Calculated properties

Crystal	Case	Method	Remark	log10 of the high-pressure-limit rate constant (cm³ molecule⁻¹ s⁻¹) at 100 °C	log10 of the high-pressure-limit rate constant (cm³ molecule⁻¹ s⁻¹) at 200 °C	log10 of the high-pressure-limit rate constant (cm³ molecule⁻¹ s⁻¹) at 300 °C	log10 of the high-pressure-limit rate constant (cm³ molecule⁻¹ s⁻¹) at 400 °C
bimolecular gas-phase exchange ZrF4 + Si2H6 → ZrHF3 + SiH3SiH2F	-	transition-state theory with Eckart tunneling on r2SCAN-D4//ωB97X-D3(BJ)	not checked against measurements	-27.0	-24.3	-22.5	-21.2
the gas-phase reaction HfCpCl3 + Si(NH2)(OSiH3)3 → Hf(NHSi(OSiH3)3)Cl3 + CpH	second reactant: a molecular model of an amino group on oxide; surface modeled: silicon oxynitride	transition-state theory with Eckart tunneling on PBE0-D3(BJ)//ωB97X-D3(BJ)	not checked against measurements; another of the model's groups binds in the highest saddle, which may lie too low	-28.9	-26.7	-25.3	-24.2
gas-phase oxidative addition Rh(C2H4)Cp + H2O → RhH(C2H4)Cp(OH)	-	transition-state theory with Eckart tunneling on PBE0-D3(BJ)//ωB97X-D3(BJ)	the same calculation in ωB97M-V missed its lab check on rates; may be far slower at low pressure	-18.2	-17.3	-16.6	-16.1
homogeneous gas reaction SiH2Cl2 + SiH2 → SiH2ClSiH2Cl (bond insertion)	-	transition-state theory with Eckart tunneling on r2SCAN-D4//ωB97X-D3(BJ)	the same calculation in ωB97M-V missed its lab check on rates; overstated, as the saddle lies below the reactants; may be far slower at low pressure	-9.3	-9.3	-9.4	-9.7
bimolecular gas-phase exchange RhF6 + AlCl3 → RhClF5 + AlCl2F	-	transition-state theory with Eckart tunneling on PW6B95-D3(BJ)//ωB97X-D3(BJ)	not checked against measurements; in ωB97M-V at 300 °C it's limited by collisions, so only an upper bound; a lower saddle may exist; overstated, as the saddle lies below the reactants; the pair may be trapped as a complex	-9.6	-9.6	-9.5	-9.5
bimolecular gas-phase exchange WOCl4 + Al(C2H5)3 → WO(C2H5)Cl3 + Al(C2H5)2Cl	-	transition-state theory with Eckart tunneling on ωB97M-V//ωB97X-D3(BJ)	not checked against measurements; overstated, as the saddle lies below the reactants	-13.2	-13.8	-14.2	-14.4
the gas-phase protolysis Al(CH3CH(CH3)O)(CH3)2 + HCOOH → Al(CH3CH(CH3)O)(HCOO)(CH3) + CH4	-	transition-state theory with Eckart tunneling on r2SCAN-D4//ωB97X-D3(BJ)	the same calculation in ωB97M-V missed its lab check on rates; overstated, as the saddle lies below the reactants	-9.4	-9.4	-9.5	-10.0
gas-phase silylation Rh(acac)(cod) + SiH4 → Rh(SiH3)(cod) + Hacac	Hacac: acetylacetone (enol), acac: acetylacetonate, cod: 1,5-cyclooctadiene	transition-state theory with Eckart tunneling on r2SCAN-D4//ωB97X-D3(BJ)	not checked against measurements	-26.8	-22.7	-20.7	-19.4
homogeneous gas-phase protolytic reaction between SiH2I2 and N2H4 producing SiHI2NHNH2 and H2	-	transition-state theory with Eckart tunneling on ωB97M-V//ωB97X-D3(BJ)	this method missed its lab check on rates	-31.7	-28.3	-25.9	-24.1
gas-phase reaction HfI4 + Si(OH)(NH2)3 → Hf(OSi(NH2)3)I3 + HI	second reactant: a molecular model of a silanol on nitride; surface modeled: silicon nitride	transition-state theory with Eckart tunneling on PBE0-D3(BJ)//ωB97X-D3(BJ)	not checked against measurements; another of the model's groups binds in the highest saddle, which may lie too low; overstated, as the saddle lies below the reactants	-9.9	-10.9	-11.8	-12.5
bimolecular gas-phase exchange TiF4 + SiH2Cl2 → TiClF3 + SiH2ClF	-	transition-state theory with Eckart tunneling on CCSD(T)//ωB97X-D3(BJ)	not checked against measurements; its basis overbinds saddles with such heavy atoms, so the barrier is probably too low	-22.9	-21.1	-19.8	-19.0
bimolecular gas-phase exchange RhCl(CO)2 + BH3 → RhH(CO)2 + BH2Cl	-	transition-state theory with Eckart tunneling on PW6B95-D3(BJ)//ωB97X-D3(BJ)	not checked against measurements; in ωB97M-V at 300 °C it's limited by collisions, so only an upper bound; overstated, as the saddle lies below the reactants; the pair may be trapped as a complex	-9.2	-9.2	-9.1	-9.1
homogeneous gas reaction SiH2Cl2 + SiCl2 → SiH2ClSiCl3 (bond insertion)	-	transition-state theory with Eckart tunneling on PBE0-D3(BJ)//ωB97X-D3(BJ)	the same calculation in ωB97M-V missed its lab check on rates; may be far slower at low pressure	-17.9	-17.3	-16.8	-16.4
vapor-phase conversion of Ru(CO)4 into Ru(C2H5)I(CO)4 via CH3CH2I oxidative addition	-	transition-state theory with Eckart tunneling on PW6B95-D3(BJ)//ωB97X-D3(BJ)	the same calculation in ωB97M-V missed its lab check on rates; may be far slower at low pressure; backside and radical paths weren't searched	-23.0	-21.4	-20.3	-19.5
the gas-phase reaction Si(CH3)3(NHSi(CH3)3) + SiH(NH2)3 → SiH(CH3)3 + Si(CH3)3(NHSi(NH2)3)	second reactant: a molecular model of a hydride on nitride; surface modeled: silicon nitride	transition-state theory with Eckart tunneling on ωB97M-V//ωB97X-D3(BJ)	not checked against measurements	-36.3	-32.3	-29.7	-27.9
the gas-phase reaction Hf(CH3O)(MeCp)2(CH3) + C6H5OH → Hf(OC6H5)(CH3O)(MeCp)2 + CH4	second reactant: a molecular model of a phenolic hydroxyl; surface modeled: an oxidised carbon mask, or a resist	transition-state theory with Eckart tunneling on PW6B95-D3(BJ)//ωB97X-D3(BJ)	not checked against measurements	-20.3	-19.6	-19.0	-18.6